Calculated properties

FeCuN (P4/nmm, #129), under an applied pressure of 12 GPa by HSE06 hybrid DFT (remark: without LO-TO splitting) => highest-frequency Γ mode without LO–TO splitting 591 cm⁻¹
Sr<sub>2</sub>HfS<sub>4</sub> (Pbam, #55) by r2SCAN+D3(BJ) => calculated E<sub>g</sub> 1.86 eV